First-principles data

GGA-PBEsol run on α-cristobalite SiO2(101) surface with 4.9 single silanol groups per nm², band of the bend of OH bonded to Si (mixed with the Si-O stretch of OH bonded to Si; motion of the slab's own bonds; one mode per cell) at the reacting site after the step O-HfCl3* + H → O-HfCl2* + HCl (earlier: HfCl4 binds at O-H and loses Cl as HCl), 1.6 nm² cell (remark: such values missed their lab check in r2SCAN+rVV10; the product may have lower forms) finished: harmonic vibrational frequency = 901 cm^-1